DFT results

At the TM level, B-site Si (Si_B) in orthorhombic GaBNP in Pmc2₁ (1 out of 8) (remark: doubtful: the cell isn't fully relaxed) shows an energy of substitution of 0.38 eV.

At the GGA-PBEsol level, the (100) face of orthorhombic Sn₂RhLa in Cmcm (6.8 Å thick layer) shows a work function φ of 3.66 eV.